DFT results

Calculations on the V_Ga[0] defect (12-fold site) in intermetallic UFeGa5 (P4/mmm) (28-atom host supercell) with LDA yield a DOS within ~0.4 eV of EF of 1.155 states/eV per atom, a spin polarisation of the electronic states near the Fermi level of 27.07 %, a M_tot per cell of 5.18 μ_B and a maximum site-projected spin moment of 1.227 μ_B.
With LDA, we obtain for the Sb_Y defect in hexagonal YSi2 (1/8 substitution) a DOS within ~0.4 eV of EF of 0.537 states/eV per atom.
Calculations on the Co_Ir defect (9-fold site) in intermetallic Ir5Sn7 (I4mm) (1/15 substitution) with r2SCAN+rVV10 yield a DOS within ~0.4 eV of EF of 0.351 states/eV per atom.
With GGA-PBEsol, we obtain for intermetallic RhPdCu6 (P4/mmm) a DOS within ~0.4 eV of EF of 0.698 states/eV per atom.